Computed values

HSE06 predicts that phosphorus at an interstitial site ($\mathrm{P_{i}}$) in cristobalite-like GeSe$_2$ in I-42d (remark: a lower state may be missing; this method missed its lab check on levels) has an emission width at 300 K (electron capture at charge 0) of 0.45 eV.

HSE06 predicts that substitutional hydrogen on the oxygen site ($\mathrm{H_{O}}$) in baddeleyite-type HfO$_2$ (on the 4e site with 3 Hf + 1 O neighbours at a mean 2.19 Å) (remark: a charge may not be stable; this method missed its lab check on levels) has an emission width at 300 K (hole capture at charge 0) of 0.66 eV.

DD-RSH-CAM gives interstitial Ni in Si2ON2 in Cmc21 (remark: a lower state may be missing; this method missed its lab check on levels) an emission width at 300 K (electron capture at charge +2) of 0.65 eV.

DD-RSH-CAM gives tungsten at an interstitial site ($\mathrm{W_{i}}$) in orthorhombic ordered Hf$_{0.5}$Zr$_{0.5}$O$_2$ in Cmmm (remark: a lower state may be missing; this method missed its lab check on levels) an emission width at 300 K (electron capture at charge +5) of 0.74 eV.

DD-RSH-CAM predicts that interstitial K in 3C-SiC in F-43m (remark: a lower state may be missing; this method missed its lab check on levels) has an emission width at 300 K (hole capture at charge 0) of 0.32 eV.

HSE06 gives substitutional cerium on the lithium site ($\mathrm{Ce_{Li}}$) in ferroelectric LiNbO$_3$ (remark: not checked against measurements) an emission width at 300 K (hole capture at charge +2) of 0.70 eV.

DD-RSH-CAM gives substitutional zirconium on the calcium site ($\mathrm{Zr_{Ca}}$) in cubic CaF$_2$ in Fm-3m an emission width at 300 K (hole capture at charge +1) of 0.81 eV.

DD-RSH-CAM gives substitutional hafnium on the boron site ($\mathrm{Hf_{B}}$) in cubic BAs in F-43m (remark: a charge may not be stable; this method missed its lab check on levels) an emission width at 300 K (hole capture at charge 0) of 0.35 eV.

DD-RSH-CAM predicts that interstitial Ti in ZrO2 in Pca21 (remark: a lower state may be missing; this method missed its lab check on levels) has an emission width at 300 K (hole capture at charge +3) of 0.78 eV.

DD-RSH-CAM predicts that substitutional nitrogen on the oxygen site ($\mathrm{N_{O}}$) in alpha-Al$_2$O$_3$ (remark: this method missed its lab check on levels) has an emission width at 300 K (electron capture at charge 0) of 0.89 eV.

DD-RSH-CAM gives interstitial Si in cubic Y2O3 in Ia-3 (remark: a lower state may be missing; a charge may not be stable; this method missed its lab check on levels) an emission width at 300 K (hole capture at charge +3) of 0.65 eV.

DD-RSH-CAM predicts that substitutional nickel on the gallium site ($\mathrm{Ni_{Ga}}$) in monoclinic ordered Ga$_{0.125}$Al$_{0.875}$N in Cm (an ordered alloy) (remark: this method missed its lab check on levels) has an emission width at 300 K (electron capture at charge 0) of 0.67 eV.

DD-RSH-CAM predicts that Ta on Ga's site in alpha-Ga2O3 in R-3c has an emission width at 300 K (hole capture at charge +1) of 0.75 eV.

HSE06 gives molybdenum at an interstitial site ($\mathrm{Mo_{i}}$) in tetragonal HfSiO$_4$ in I4$_1$/amd (remark: a lower state may be missing; this method missed its lab check on levels) an emission width at 300 K (hole capture at charge +1) of 0.67 eV.

DD-RSH-CAM gives substitutional tantalum on the aluminum site ($\mathrm{Ta_{Al}}$) in monoclinic Al$_7$BN$_8$ in Cm (an ordered alloy, on the 4b site with 4 N neighbours at a mean 1.90 Å) an emission width at 300 K (hole capture at charge +1) of 0.79 eV.

DD-RSH-CAM predicts that substitutional tin on the selenium site ($\mathrm{Sn_{Se}}$) in zinc-blende ZnSe in F-43m has an emission width at 300 K (electron capture at charge +1) of 0.41 eV.

HSE06 predicts that nickel at an interstitial site ($\mathrm{Ni_{i}}$) in cubic ZnTe (remark: a lower state may be missing; this method missed its lab check on levels) has an emission width at 300 K (hole capture at charge 0) of 0.29 eV.

DD-RSH-CAM gives substitutional iron on the strontium site ($\mathrm{Fe_{Sr}}$) in cubic SrTiO$_3$ (remark: this method missed its lab check on levels) an emission width at 300 K (hole capture at charge 0) of 0.75 eV.

DD-RSH-CAM predicts that substitutional niobium on the silicon site ($\mathrm{Nb_{Si}}$) in zircon (ZrSiO$_4$) (remark: this method missed its lab check on levels) has an emission width at 300 K (hole capture at charge 0) of 0.82 eV.

DD-RSH-CAM gives substitutional silicon on the sulfur site ($\mathrm{Si_{S}}$) in molybdenite (MoS$_2$) in P6$_3$/mmc (remark: not converged with the cell's size) an emission width at 300 K (electron capture at charge 0) of 0.18 eV.

HSE06 predicts that substitutional zirconium on the aluminum site ($\mathrm{Zr_{Al}}$) in monoclinic ordered In$_{0.125}$Al$_{0.875}$N in Cm (an ordered alloy, on the 4b site with 4 N neighbours at a mean 1.90 Å) (remark: this method missed its lab check on levels) has an emission width at 300 K (hole capture at charge 0) of 0.62 eV.

DD-RSH-CAM gives substitutional chromium on the magnesium site ($\mathrm{Cr_{Mg}}$) in MgAl$_2$O$_4$ spinel (remark: this method missed its lab check on levels) an emission width at 300 K (hole capture at charge 0) of 0.87 eV.

HSE06 gives copper at an interstitial site ($\mathrm{Cu_{i}}$) in alpha-quartz GeO$_2$ (remark: a lower state may be missing; a less sure level; this method missed its lab check on levels) an emission width at 300 K (electron capture at charge +2) of 0.76 eV.

HSE06 predicts that substitutional rhodium on the titanium site ($\mathrm{Rh_{Ti}}$) in anatase (TiO$_2$) has an emission width at 300 K (hole capture at charge -1) of 0.63 eV.